Calculated properties

Crystal; Symmetry; System; Functional; Remark; Result
Ag-doped Mo(110) (one substitutional Ag in the topmost layer); -; -; BEEF-vdW on rescaled rev-vdW-DF2 geometries; the same calculation in rev-vdW-DF2 missed its lab check on pure metals; "Ag-for-Mo substitution energy vs. solid silver and molybdenum 0.22 eV; energy change on moving the impurity to this site from an equivalent site 4.4 Å below the surface -1.79 eV"
lead-doped Hf₀.₅Zr₀.₅O₂ in the polar Pca2_1 phase, Pb on 3.12% of cation sites with compensating V_O on 1.56% of O sites; -; stress-free, one quasi-random Zr16Hf15PbO63 cell, uniform polarization reversal with oxygen crossing the cation planes, through Pbcm; r2SCAN+rVV10; -; "average volume per cation in the transition-state structure 32.87 Å^3; calculated band gap (at the transition state) 3.52 eV"
NbAu₂; P6/mmm; -; TASK; "not checked against measurements; the lattice has imaginary phonons at 295 K in one or more functionals"; "G/A (ballistic) across (0001) 0.600 ×10¹⁵ S/m²; G/A (ballistic) across (101̄0) 0.250 ×10¹⁵ S/m²; G/A (ballistic) across (112̄0) 0.255 ×10¹⁵ S/m²; G/A (ballistic) across (101̄1) 0.542 ×10¹⁵ S/m²; average Sharvin conductance per unit area over all plane orientations 0.420 ×10¹⁵ S/m²"
a-Si₃N₄ with 4.3 NH₂/nm² and 4.3 NH/nm²; -; reaction N-H* + HfCl4 → N-HfCl3* + HCl, 1.16 nm² cell, gas at 10 Pa; transition-state theory on optB88-vdW//r2SCAN+rVV10; "not checked against measurements; its edge-sharing tetrahedra may be unusually reactive; one patch of a glass that a learned potential made; the slab has a lower form"; "kB T² d ln k_des/dT for the gaseous product at 250 °C 0.42 eV; lg(k_des/s⁻¹) for gaseous product desorption, T = 250 °C 11.7"
Co substituting for Cu at the (211) twin boundary in θ-CuAl2; -; 2.71 solute atoms per nm²; PBEsol + Landauer transport; "the same calculation in r2SCAN missed its lab check on pure metals' clean boundaries; may include another fault beside the boundary; may not be converged"; "ΔγGB (specific resistance change from the clean GB) 0.107 fΩ m²; RA product 0.973 fΩ m²; mean electron reflectivity 49.0 %; ballistic Landauer conductance per unit area 0.5035 ×10¹⁵ S/m²"
amorphous phase of InGaZnO₄ (3 K/ps quench); -; "Ga atom (neighbours O at 1.87, 1.89 and 1.91 Å; H at 1.56 Å; nearest metal In at 2.91 Å; 1.53 Å from the defect) at an O vacancy holding one H (charge +1; as H on metal; the missing O was bonded to 1 Ga and 2 Zn; nearest metals Ga at 1.5 Å, Zn at 2.0 Å, Zn at 2.6 Å, Ga at 2.9 Å and Ga at 2.9 Å)"; r2SCAN ΔSCF; "not checked against measurements; a learned potential made the glass; includes a lasting rearrangement of the glass; without the cell's charged background, about 0.2 eV higher per unit of positive charge"; core-electron binding energy shift ΔCEBE of Ga 2p from the Ga mean in the defect-free film 0.05 eV
A-type La₂O₃; -; C_O, charge -1, spin 1/2, on the O site with 6 La at a mean 2.73 Å, about D3d symmetry; PBEsol on HSE06 geometries; -; "total net spin on carbon atoms 0.76 electrons; total net spin on lanthanum atoms 0.14 electrons; total net spin on oxygen atoms 0.09 electrons"
O_i defect in amorphous In-Ga oxide, cation ratio In:Ga = 1:5; -; at a site where it rests at charge 0 as a peroxide ion, with O bonded to Ga at 1.85 Å, Ga at 2.34 Å, and O bonded to Ga at 1.96 Å, In at 2.18 Å, Fermi level at the conduction band minimum, against ½O2; HSE06; "a learned potential made the glass; not checked against measurements, and a related check on crystals missed; one site in one model"; formation energy of the defect in the 0 charge state 1.10 eV
lone titanium atom on a free-standing one-layer 1H-MoS₂ membrane with a small pore of two neighbouring missing S columns; -; -; rev-vdW-DF2 on r2SCAN+rVV10 geometries; the same calculation in r2SCAN+rVV10 missed its lab check; "E_sheet + E_free atom − E_sheet+atom at the most stable site 5.82 eV; transition-state energy relative to the isolated atom, for passage through the sheet -3.91 eV; most favorable site energy, adatom on the perfect sheet as reference -3.10 eV; transition-state energy of through-layer migration, adatom on the pristine layer as reference -1.20 eV"
α-cristobalite SiO₂(101) with 4.9 Q3 silanols per nm²; -; "etch step (*CH2)(*O)2SiF + H2O(g) → (*O)2SiF(OH) + *CH3 (H2O breaking the Si-C back bond; CH2 in place of one of the site's O neighbours), 1.63 nm² cell"; rev-vdW-DF2//r2SCAN+rVV10; not checked against measurements; "adsorption energy before reaction (negative if bound) -0.55 eV; energy of reaction, separated reactants to product 0.12 eV"
Ca3Au; Pnma; r2SCAN structure, axes c < a < b; PBEsol + Boltzmann transport with a constant relaxation time; "the same calculation in r2SCAN missed its lab check on Hall coefficients for a constant mean free path; a component's sign depends on the scattering that is assumed"; "low-field Hall coefficient R0 for H ∥ a at T = 295 K 5.49 ×10⁻¹⁰ m³/C; low-field Hall coefficient R0 for H ∥ b at T = 295 K 2.62 ×10⁻¹⁰ m³/C; 295 K low-field ordinary Hall coefficient (B along c, electrons negative, holes positive) 6.90 ×10⁻¹⁰ m³/C; direction-averaged ordinary low-field Hall coefficient RH at 295 K (negative for electrons) 5.00 ×10⁻¹⁰ m³/C"
bare Co(0001); -; "reaction Ru(EtCp)2 → C14H17Ru* + H* (by C-H scission; Ru(EtCp)2 = bis(ethylcyclopentadienyl)ruthenium) at a full inhibitor layer of bis(dimethylamino)dimethylsilane (bound by SiMe2(NMe2)2 → SiC6H17N2* + ½ H2; 0.7 per nm²), 1.47 nm² cell, gas at 10 Pa"; transition-state theory on rev-vdW-DF2//r2SCAN+rVV10; "not checked against measurements; no path to this product was searched; the inhibitors move aside, over an unknown barrier; with estimated vibrations"; lg(k_rev/s⁻¹), T = 250 °C -0.5
amorphous oxide with a metal composition of In:Ga:Zn = 5:1:6; -; "O atom (bonded to 3 In and 1 Zn; 2.82 Å from the defect) at an O vacancy holding one H (charge +1; as H on metal; the missing O was bonded to 2 In and 2 Zn; nearest metals Zn at 1.9 Å, In at 2.0 Å, In at 2.2 Å, Zn at 2.4 Å and Zn at 3.0 Å)"; r²SCAN; "not checked against measurements; a learned potential made the glass; without the cell's charged background, about 0.2 eV higher per unit of positive charge; with the core hole its sign may differ"; "O 1s binding energy shift in the initial-state approximation, relative to the O mean in the pristine film 0.38 eV; initial-state oxygen 1s core-electron binding energy minus that of the same atom without the defect 0.13 eV"
a parallel bilayer of H-WTe2 on H-MoTe2 in AbA CaC stacking; -; sites lettered from the bottom, anions in capitals, strained to a common lattice; HSE06 on r2SCAN+rVV10 geometries; not checked against measurements; "energy of the valence band top at K measured from the vacuum level above -5.002 eV; projected weight of the highest-energy valence band state on layer 1 from the bottom 0.00 %; projected weight of the highest-energy valence band state on layer 2 from the bottom 100 %; K-valley conduction band edge Ec relative to the vacuum level on the upper side -3.627 eV; CBM weight on layer 1 from the bottom 100 %; CBM weight on layer 2 from the bottom 0.00 %"
Ni(111)/Pca2_1-Hf₀.₅Zr₀.₅O₂(111)/Ni(111) junction in short circuit; -; 6 cation planes thick, ordered alloy, fcc Ni strained to fit the film, abrupt single-domain model, polarization counted from cubic fluorite; RPBE on r2SCAN+rVV10 geometries; the same calculation in HSE06 missed its lab check; "electron injection barrier at the electrode from which the polarization points away 1.48 eV; EC − EF at the interface that the polarisation points towards 1.54 eV; hole SBH at the interface on the tail side of the polarization vector 2.66 eV; hole barrier Φh at the interface with positive bound polarization charge 2.59 eV"
O_i defect in amorphous Ga-Zn oxide, cation ratio Ga:Zn = 1:5; -; at a site where it rests at charge 0 as a peroxide ion, with O bonded to Zn at 1.90 Å, Zn at 1.97 Å, and O bonded to Zn at 2.07 Å, Zn at 2.08 Å, Fermi level at the conduction band minimum, against ½O2; r²SCAN; "a learned potential made the glass; not checked against measurements, and a related check on crystals missed; one site in one model"; "formation energy of the defect in the 0 charge state 0.66 eV; formation energy of the defect in the -2 charge state -1.09 eV"
Zn/O co-substituted wurtzite GaN (8.33% of cation sites Zn, 8.33% of anion sites O); -; stress-free, one quasi-random Ga44Zn4N44O4 cell, lowest unconstrained path found for polarization reversal in 48 formula units; LDA; not checked against measurements; polarization reversal barrier 113.7 meV per formula unit
*CH₃NCCH₂ → *CH₂CNCH₂ + *H on RuAl(100) (Al-terminated); -; -; r2SCAN+rVV10//rev-vdW-DF2; "the same calculation in rev-vdW-DF2 missed its lab check; the barrier may be too low, as DFT didn't follow the whole path"; "activation barrier relative to the adsorbed reactant 1.20 eV; transition-state energy referenced to the vapor-phase reactant -1.28 eV"
hydroxylated monoclinic HfO₂ (1̄11) facet with 2.3 terminal OH and 2.3 μ-OH groups per nm²; -; "surface Hf atom (bonded to 6 O, and to Cl of the adsorbate; 1.9 Å below the adsorbate-free surface's top heavy atom; one of 2 alike) beside intact adsorbed BCl3, coverage 0.76 per nm²"; r2SCAN ΔSCF on r2SCAN+rVV10 geometries; "its lab check passed, but had no case like this; its calibration, in a metal, may not carry over; a bond of the surface opens; less sure for a transition metal in a compound"; Hf 4f7/2 core ionization energy (relative to the vacuum level of the surface with no adsorbate, calibrated using one experimental peak) 21.40 eV
amorphous Ta2O5 with 4.7 OH per nm²; -; reaction O-H* + Hf(MeCp)2Me(OMe) → O-Hf(MeCp)2Me* + MeOH (Hf(MeCp)2Me(OMe) = methoxo(methyl)bis(methylcyclopentadienyl)hafnium), 1.27 nm² cell; rev-vdW-DF2//r2SCAN+rVV10; "r2SCAN+rVV10 missed its lab check on barriers; one patch of a glass that a learned potential made; the slab has a lower form"; transition-state energy relative to the separated reactants -0.97 eV
Si–Si bond cleavage by aqueous OH⁻ at the (100)-like SiH₂-Si edge site of the H-terminated Si10 cage cluster; -; 3 further explicit waters, etchant at 1 mol/L, associative path; PBE0-D3(BJ)/SMD//B3LYP-D4; this method missed its lab check; "G_rel of the reactant complex (RC) at 25 °C, with the infinitely separated reactants set to zero 29.0 kJ mol⁻¹; G_rel of the 1st TS (forming Si–O bond, 25 °C, zero at separated reactants) 57.7 kJ mol⁻¹; Gibbs free energy of the first intermediate (adduct) relative to the separated reactants at 25 °C 29.5 kJ mol⁻¹; G(TS2) − G(separated reactants) for the Si–Si bond-breaking step at 25 °C 51.4 kJ mol⁻¹; ΔG(IM2) relative to isolated reactants (bond cleaved, new group on central atom, T = 25 °C) 26.6 kJ mol⁻¹; ΔG‡ for H transfer via TS3 measured from the separated reactants at 25 °C 34.9 kJ mol⁻¹"
Sc,F-codoped polar orthorhombic Hf₀.₅Zr₀.₅O₂ (Pca2₁) with Sc on 6.25% of cation sites and F on 3.12% of anion sites; -; stress-free, one quasi-random Hf15Zr15Sc2O62F2 cell; r²SCAN; not checked against measurements; calculated band gap (counting any defect levels) 4.54 eV
the gas-phase dissociative electron attachment e⁻ + ZnEt(NH2) → ZnEt⁻ + NH2; -; -; B2GP-PLYP-D3(BJ)//ωB97X-D3(BJ); not checked against measurements; thermochemical threshold at 0 K 2.81 eV
CHC(CF₃)O on the (0001) surface of ruthenium; -; -; optB88-vdW//rev-vdW-DF2; the same calculation in rev-vdW-DF2 missed its lab check; formation energy w.r.t. CH₄(g) + H₂O(g) + HF(g) + H₂(g) 4.15 eV
monoclinic ZrO₂(1̄11), hydroxylated (4.5 bridging OH per nm²); -; "MoO2Cl2 adsorbed on a full inhibitor layer of bis(dimethylamino)dimethylsilane (bound by SiMe2(NMe2)2 + H* → SiC4H12N* + C2H7N; 2.3 per nm²), 1.33 nm² cell"; HSE06-D3(BJ)//r2SCAN+rVV10; "not checked against measurements; the reference layer relaxed to a lower form"; molecular E_ads, negative for exothermic adsorption -0.46 eV
gas-phase ion-pair formation e⁻ + HfCl2(OiPr) → HfCl2⁻ + OiPr⁺ (rearranged) + e⁻; -; -; r2SCAN-D4//ωB97X-D3(BJ); not checked against measurements; thermochemical threshold at 0 K 9.86 eV
amorphous In-Ga-Zn oxide (In:Ga:Zn = 3:1:1); -; "O atom (bonded to 2 In, 1 Ga and 1 Zn; to 2 In and 1 Ga without the defect; 3.25 Å from the defect) at interstitial H (charge -1; as a hydroxyl; nearest metals In at 2.7 Å, In at 2.7 Å, In at 2.9 Å, In at 3.0 Å and Ga at 3.0 Å)"; r²SCAN; "such values missed their lab check; a learned potential made the glass; metals trap two of the electrons, and in HSE06 such forms are almost never as stable as charge +1"; "C_Q(¹⁷O) 3.63 MHz; electric-field-gradient (EFG) asymmetry η 0.73"
hexagonal ReB2; P63/mmc; -; r2SCAN + Boltzmann transport; this method missed its lab check; "ρph along the a axis at 295 K 12.4 μΩ·cm; c-axis phonon-limited resistivity at 295 K 2.89 μΩ·cm; ρph,avg at 295 K (average over directions) 5.91 μΩ·cm"
gas-phase electron-impact dissociative ionization CFClI + e⁻ → Cl⁺ + CFI + 2e⁻; -; -; CCSD(T)//ωB97X-D3(BJ); not checked against measurements; thermochemical threshold at 0 K 15.52 eV
Σ13 (431)/[1̄11] symmetric tilt CSL boundary in an fcc Cu bicrystal; -; -; RPBE; not checked against measurements; ideal work of separation 1.96 J/m²
oxygen vacancy in a TaC(001)/m-HfO₂(001)/TaC(001) electrode stack; -; 2.1 Å from the electrode's outer plane at interface 1, at a site bonded to 2 Hf + 1 Ta, 7.5×10¹³ per cm²; LAK; "one site in one model; includes another atom's leaving its site; not checked against measurements"; "defect formation energy at the electrode Fermi level, referenced to O₂ molecules 5.21 eV; O scavenging energy, site to electrode interstitial (negative if favorable) 6.89 eV; energy change on transferring O from this site to a pre-existing C vacancy in the gate metal (negative if favorable) 2.55 eV; reaction energy for moving this site's oxygen atom to the nearer interface (negative = exothermic) 1.00 eV"
wurtzite GaN; -; Cr_Ga, net spin 3 μB at charge 0 and 4 μB at charge -1; DD-r2SCAN; "from an extrapolated curve; such barriers missed their lab check, and real ones can be far lower"; classical hole-capture energy barrier from the crossing of the configuration-coordinate curves, initial charge -1 1.92 eV